Task: estimate the DFT-r2SCAN result for CoRh2Ir2 (Immm).
Answer: elastic stiffness C44 200 GPa, elastic stiffness C55 123 GPa and elastic stiffness C66 212 GPa

Task: estimate the DFT-r2SCAN result for MgIrAsO6 (P-31c).
Answer: elastic stiffness C11 335 GPa, elastic stiffness C12 154 GPa, elastic stiffness C13 72.0 GPa, elastic stiffness C33 163 GPa, elastic stiffness C44 63.9 GPa and elastic stiffness C15 -1.8 GPa

Task: estimate the DFT-r2SCAN result for YZn3Si (I4mm).
Answer: elastic stiffness C11 170 GPa, elastic stiffness C12 56.1 GPa, elastic stiffness C13 53.8 GPa, elastic stiffness C33 178 GPa, elastic stiffness C44 75.5 GPa and elastic stiffness C66 62.6 GPa

Task: estimate the r2SCAN+U result for K2MnF5·H2O (P2_1/m).
Answer: elastic stiffness C44 12.4 GPa, elastic stiffness C55 7.4 GPa, elastic stiffness C66 18.1 GPa, elastic stiffness C15 1.7 GPa, elastic stiffness C25 3.1 GPa and elastic stiffness C35 2.5 GPa

Q: What does DFT-r2SCAN give for Ba2GaSn6 (Fm-3m)?
A: The elastic stiffness C11 is 59.0 GPa, the elastic stiffness C12 is 14.9 GPa and the elastic stiffness C44 is 5.8 GPa.

Task: estimate the r2SCAN+rVV10 result for Ag2Te3S (Cc).
Answer: elastic stiffness C46 -7.2 GPa

Q: What does r2SCAN+U give for Cr2VMoO6 (R3)?
A: The elastic stiffness C11 is 334 GPa, the elastic stiffness C12 is 158 GPa, the elastic stiffness C13 is 173 GPa, the elastic stiffness C33 is 313 GPa, the elastic stiffness C44 is 104 GPa and the elastic stiffness C14 is -13.2 GPa.

Task: estimate the r2SCAN+U result for NiGa2SnO6 (R3).
Answer: elastic stiffness C15 1.2 GPa

Task: estimate the DFT-r2SCAN result for SrRhAs (P213).
Answer: elastic stiffness C11 95.9 GPa, elastic stiffness C12 76.2 GPa and elastic stiffness C44 32.1 GPa

Q: What does DFT-r2SCAN give for FeSi4As4 (P1)?
A: The elastic stiffness C11 is 186 GPa, the elastic stiffness C12 is 49.9 GPa, the elastic stiffness C13 is 65.7 GPa, the elastic stiffness C22 is 208 GPa, the elastic stiffness C23 is 36.2 GPa and the elastic stiffness C33 is 198 GPa.

Q: What does r2SCAN+rVV10 give for ZrSe3 (P2_1/m)?
A: The elastic stiffness C11 is 99.3 GPa, the elastic stiffness C12 is 18.7 GPa, the elastic stiffness C13 is 9.7 GPa, the elastic stiffness C22 is 133 GPa, the elastic stiffness C23 is 16.7 GPa and the elastic stiffness C33 is 49.4 GPa.

Task: estimate the r2SCAN+rVV10 result for AgTa4S8 (Pm).
Answer: elastic stiffness C44 13.7 GPa, elastic stiffness C55 11.1 GPa, elastic stiffness C66 69.8 GPa, elastic stiffness C15 3.3 GPa, elastic stiffness C25 -2.5 GPa and elastic stiffness C35 0.4 GPa

Q: What does DFT-r2SCAN give for Bi2OS2 (Cmc2_1)?
A: The elastic stiffness C11 is 111 GPa, the elastic stiffness C12 is 32.5 GPa, the elastic stiffness C13 is 26.8 GPa, the elastic stiffness C22 is 69.1 GPa, the elastic stiffness C23 is 42.3 GPa and the elastic stiffness C33 is 52.1 GPa.

Task: estimate the r2SCAN+rVV10 result for Ba3P2 (I-42d).
Answer: elastic stiffness C11 64.2 GPa, elastic stiffness C12 13.9 GPa, elastic stiffness C13 15.2 GPa, elastic stiffness C33 64.3 GPa, elastic stiffness C44 16.2 GPa and elastic stiffness C66 13.5 GPa

Task: estimate the DFT-r2SCAN result for La2RuSi (Amm2).
Answer: elastic stiffness C11 98.2 GPa, elastic stiffness C12 52.3 GPa, elastic stiffness C13 52.5 GPa, elastic stiffness C22 105 GPa, elastic stiffness C23 53.7 GPa and elastic stiffness C33 56.5 GPa

Q: What does r2SCAN+U give for CsVF4 (P2/c)?
A: The elastic stiffness C44 is 19.4 GPa, the elastic stiffness C55 is 19.6 GPa, the elastic stiffness C66 is 19.9 GPa, the elastic stiffness C15 is 0.7 GPa, the elastic stiffness C25 is -0.7 GPa and the elastic stiffness C35 is 1.1 GPa.